First-principles data

LuAl7Si16O40(O2)4 [P1], (010) surface by r²SCAN+rVV10 -> surface energy per unit area 0.12 J/m2
Mg2AlO2(BO3) [Pbam], (001) surface by DFT (r2SCAN) -> surface energy per unit area 1.23 J/m2
Hf3Ni4As4 [Pm], (111) surface plane, spin polarization neglected by DFT (r2SCAN) -> surface energy per unit area 1.51 J/m2
HfVIr [Imma], (112) surface plane by DFT (r2SCAN) -> surface energy per unit area 2.80 J/m2
CuHgInTe3 [C222_1], (100) surface plane by r²SCAN+rVV10 -> surface energy per unit area 0.30 J/m2
SnNb2Si(PO4)6 [R3], (01-12) surface by DFT (r2SCAN) -> surface energy per unit area 1.03 J/m2
Sc5NbN6 [C2/m], (131) surface plane by DFT (r2SCAN) -> surface energy per unit area 1.41 J/m2
ScZrSn [P6_3/mmc], (0001) surface plane by DFT (r2SCAN) -> surface energy per unit area 1.37 J/m2
Tl2ThTe3 [P2_1/m], (101) surface plane by r²SCAN+rVV10 (remark: perhaps lowered by a distortion) -> surface energy per unit area 0.34 J/m2
Ag2HgGeTeSe3 [Cm], (111) surface plane by r²SCAN+rVV10 -> surface energy per unit area 0.39 J/m2
BeAl2O4 [Pnma], (100) surface by DFT (r2SCAN) -> surface energy per unit area 2.20 J/m2
ScNbP [Pnma], (210) surface plane by DFT (LDA) -> surface energy per unit area 2.06 J/m2
MgHg2 [I4/mmm], (110) surface plane by DFT (r2SCAN) -> surface energy per unit area 0.34 J/m2
YNiIn [P-62m], (11-20) surface plane, spin polarization neglected by DFT (r2SCAN) -> surface energy per unit area 1.36 J/m2
CaHfO3 [R-3], (10-14) surface by DFT (r2SCAN) -> surface energy per unit area 1.13 J/m2
Nb4Ru [C2/m], (100) surface plane by DFT (r2SCAN) -> surface energy per unit area 2.61 J/m2
Hf3Fe2Si3 [Cmcm], (010) surface, no spin by DFT (LDA) -> surface energy per unit area 2.07 J/m2
AgAlSi3O8 [P-1], (010) surface plane by DFT (r2SCAN) -> surface energy per unit area 1.30 J/m2
D019 Fe3Sn [P6_3/mmc], (11-20) surface plane by DFT (r2SCAN) -> surface energy per unit area 1.44 J/m2
Zr4Co2N [Fd-3m], (110) surface plane by DFT (r2SCAN) -> surface energy per unit area 2.11 J/m2
YMn2Si2 [I4/mmm], (103) surface plane by DFT (r2SCAN) -> surface energy per unit area 1.54 J/m2
RbNaO [P4/nmm], (001) surface by DFT (r2SCAN) -> surface energy per unit area 0.22 J/m2
NdCo2B2 [I4/mmm], (116) surface, no spin by DFT (r2SCAN) -> surface energy per unit area 2.17 J/m2
Hf5Sb3 [P63/mcm], (11-22) surface by DFT (r2SCAN) -> surface energy per unit area 1.15 J/m2